Simulation summary

BiY4Te3 (No. 13) was studied in GGA-PBEsol, where its formation energy from the elements equals -1.28 eV/atom. Within PBEsol+DMFT, AlFeRuRe (No. 216) (using the MnRuFeAl cell parameters) is found to have a maximum long-time d-shell magnetic moment in the paramagnetic phase of 1.230 μ_B, a max. instantaneous d moment of 1.962 μ_B and a QP mass enhancement of 2.465. ZrTi3C3 (No. 63) was studied in GGA-PBEsol, where its incompressibility equals 207 GPa. Within MS-PBEl, Ag4Au3Mg2 (No. 12) is found to have a density of states within about 0.2 eV of the Fermi energy of 0.236 states/eV per atom. Within HSE, Ga2AlIn2P4As (No. 8) (uniaxial ε_[100] = +2.4%, ε_⊥ = 0) is found to have an average nearest-neighbor distance of 2.433 Å, a min. In–1NN distance of 2.539 Å and a first-shell In bond distance (max.) of 2.645 Å. Within HSE, ordered Cd0.5Hg0.5S (No. 160) ((10-10) in-plane biaxial strain of +0.75%) is found to have a computed bandgap energy of 1.04 eV. Within mBEEF, Pd2TeSeO6 (No. 8) (ε_[010] = +2%, uniaxial) (remark: doubtful) is found to have a directionally averaged hole effective mass (harmonic mean) of 2.444 m_0. Within PET-OMAD-S (machine-learned potential), Pb5Pt2 (No. 166) is found to have a Voigt–Reuss–Hill shear modulus of 12.89 GPa, a Young's modulus (Voigt–Reuss–Hill average) of 36.11 GPa, an elastic constant C11 of 76.35 GPa, an elastic constant C12 of 47.63 GPa, an elastic constant C13 of 54.81 GPa and an elastic constant C33 of 76.61 GPa. Within GLLB-SC, MgHfN2 (P3m1) (-0.5% biaxial strain in the (11-20) plane) is found to have a computed bandgap energy of 4.31 eV. Within HSE, Ni6Ti7 (No. 166) ((0001) in-plane biaxial strain of +1.5%) (remark: doubtful: the cell's symmetry or starting geometry may have kept it from a lower structure) is found to have a density of states within about 0.4 eV of the Fermi energy of 0.829 states/eV per atom, an E_strained − E_unstrained of 8.024 meV per atom and a mean in-plane stress (negative in compression) of 3.214 GPa. GaCo2Hf (No. 221) was studied in PET-OMat-S (machine-learned potential), where its mean atomic volume equals 13.9 Å3/atom. Mo2V3NbSi2 (No. 25) (ε_[010] = +0.5%, uniaxial) was studied in HISS, where its computed bandgap energy equals 0.00 eV.